DFT results

| crystal | symmetry | system | theory | conduction band minimum below the vacuum level [eV] |
|---|---|---|---|---|
| GaAl₂PAs₂ | No. 44 | (010) facet, d_slab = 18.0 Å | PBE+SOC | 4.22 |